Simulation summary

crystal & symmetry & functional & result \\
\hline
MgMnGe$_{2}$O$_{6}$ & C2/c & r²SCAN+U & root-mean-square displacement of Mg along one axis at 0 K 0.050 Å; root-mean-square displacement of Mn along one axis at 0 K 0.044 Å; root-mean-square displacement of Ge along one axis at 0 K 0.035 Å; root-mean-square displacement of O along one axis at 0 K 0.055 Å \\
BaCaMgBi$_{2}$ & Cmc2$_{1}$ & r²SCAN+rVV10 & root-mean-square displacement of Ba along one axis at 0 K 0.043 Å; root-mean-square displacement of Ca along one axis at 0 K 0.055 Å; root-mean-square displacement of Mg along one axis at 0 K 0.062 Å; root-mean-square displacement of Bi along one axis at 0 K 0.037 Å \\
BaSrMgSi$_{2}$O$_{7}$ & P2$_{1}$ & r2SCAN & root-mean-square displacement of Ba along one axis at 0 K 0.037 Å; root-mean-square displacement of Sr along one axis at 0 K 0.041 Å; root-mean-square displacement of Mg along one axis at 0 K 0.050 Å; root-mean-square displacement of Si along one axis at 0 K 0.042 Å; root-mean-square displacement of O along one axis at 0 K 0.059 Å \\
ReO$_{3}$Cl & P2$_{1}$/c & r²SCAN+rVV10 & root-mean-square displacement of Re along one axis at 0 K 0.041 Å; root-mean-square displacement of O along one axis at 0 K 0.072 Å; root-mean-square displacement of Cl along one axis at 0 K 0.065 Å \\